Simulation summary

formula  system  functional  remark  ⁶⁷Zn quadrupolar coupling constant C_Q [MHz]
amorphous oxide with a metal composition of In:Ga:Zn = 1:1:4  Zn atom (bonded to 4 O; 3.83 Å from the defect) at an O vacancy holding one H (charge +1; as H on metal; the missing O was bonded to 1 Ga and 2 Zn; nearest metals Ga at 1.7 Å, Zn at 1.9 Å, Zn at 2.9 Å, Ga at 3.4 Å and Zn at 3.4 Å)  HSE06 on r2SCAN geometries  such values missed their lab check; a learned potential made the glass  19.0
InGaZnO4 (amorphous)  Zn atom (bonded to 4 O; to 5 O without the defect; 2.44 Å from the defect) at an O vacancy holding two H (charge +2; as one H on metal and a hydroxyl; the missing O was bonded to 3 In and 1 Zn; nearest metals In at 2.0 Å, In at 2.3 Å, In at 2.4 Å, Zn at 2.4 Å and Zn at 3.0 Å)  HSE06 on r2SCAN geometries  such values missed their lab check; a learned potential made the glass  22.3
amorphous indium-zinc oxide (1:3 In:Zn)  Zn atom (bonded to 4 O; 3.94 Å from the defect) at an O vacancy holding two H (charge +2; as one H on metal and a hydroxyl; the missing O was bonded to 3 In and 1 Zn; nearest metals Zn at 2.1 Å, In at 2.1 Å, In at 2.2 Å, In at 2.7 Å and Zn at 2.8 Å)  LAK on r2SCAN geometries  such values missed their lab check; a learned potential made the glass  -24.6
amorphous oxide with a metal composition of In:Ga:Zn = 1:1:2  Zn atom (bonded to 3 O and 1 H; to 4 O without the defect; 1.82 Å from the defect) at an O vacancy holding one H (charge -1; as H on metal; the missing O was bonded to 1 In, 1 Ga and 2 Zn; nearest metals Zn at 2.0 Å, Ga at 2.0 Å, In at 2.1 Å, Zn at 2.3 Å and Zn at 3.4 Å)  HSE06 on r2SCAN geometries  such values missed their lab check; a learned potential made the glass; it may ionize in a larger cell; metals trap two of the electrons, and in HSE06 such forms are almost never as stable as charge +1  26.2
amorphous indium-zinc oxide (1:1 In:Zn)  Zn atom (bonded to 4 O; 2.51 Å from the defect) at interstitial H (charge +1; as a hydroxyl; nearest metals In at 2.3 Å, Zn at 2.5 Å, In at 2.6 Å, In at 2.6 Å and In at 2.9 Å)  HSE06 on r2SCAN geometries  such values missed their lab check; a learned potential made the glass  -21.0
amorphous gallium-zinc oxide (1:2 Ga:Zn)  Zn atom (bonded to 4 O at 1.91 to 2.04 Å), defect-free quenched configuration #1  LAK on r2SCAN geometries  such values missed their lab check; a learned potential made the glass  18.0